First-principles data

## indium zinc oxide (amorphous, 2 In per 1 Zn), hydroxyl's O at interstitial H (charge -1; with two electrons trapped on metals)
HSE06 ΔSCF on r²SCAN geometries results
remark: a learned potential made the glass; without the cell's charged background, about 0.2 eV higher per unit of positive charge; most sites may ionize in a larger cell; some sites aren't minima in HSE06; most sites include a lasting rearrangement of the glass; most sites are probably less stable than at charge +1
average O 1s chemical shift from the mean oxygen binding energy in the defect-free film (8 sites): 0.95 eV
ΔBE(O 1s) relative to the O mean in the defect-free film (min of 8 sites): 0.52 eV
highest O 1s core-level shift among 8 sites, relative to the mean O 1s binding energy of the defect-free film: 1.34 eV

## V_O near the a-Al$_2$O$_3$/a-InGaZnO$_4$ interface, 2.0 Å into the amorphous Al2O3 from interface 2, total charge +1, reaction: H in the O vacancy → the vacancy + H on a nearby anion
r²SCAN results
remark: one path at one site in one model; an end point may not be fully relaxed; not checked against measurements
energy barrier from the initial state to the transition state: 2.79 eV
reverse activation energy: 0.49 eV
reaction energy, ΔE: 2.30 eV

## c-Si, $\mathrm{V_{Si}}$–$\mathrm{S_{Si}}$ pair, charge +1, spin 1/2, about Cs symmetry, nucleus: Si with 4 Si at 2.35 to 2.36 Å, 5.92 Å from the atom with the most spin, mean of 2 alike
HSE06 results
remark: the isotropic part lacks core polarization
isotropic hyperfine constant a(²⁹Si): -11.1 MHz
b(²⁹Si) (A∥ = a + 2b): -2.00 MHz

## gas-phase reaction SiMe → Si + Me
a collision-limit estimate on PBE0-D3(BJ) results
remark: not checked against measurements
log10 of the upper-bound first-order rate constant (s⁻¹) in the high-pressure limit at 200 °C: -16.3
log10 of the upper-bound first-order rate constant (s⁻¹) in the high-pressure limit at 300 °C: -10.6
log10 of the upper-bound first-order rate constant (s⁻¹) in the high-pressure limit at 400 °C: -6.7